First-principles data

Task: estimate the r2SCAN+rVV10 with HSE06 band edges result for an orthorhombic GeSe(100)/monoclinic Ba2Bi2O5(100) stack.
Answer: valence band discontinuity ΔEv (positive if higher in the film) 2.00 eV and conduction band discontinuity ΔEc (positive if higher in the film) 0.606 eV

Q: What does r2SCAN+rVV10 give for a tetragonal Cu2CdSiTe4(001)/cubic LiF(100) stack?
A: The W_sep is 0.244 J/m², the minimum interfacial distance is 2.61 Å and the interfacial dipole energy is 0.582 eV.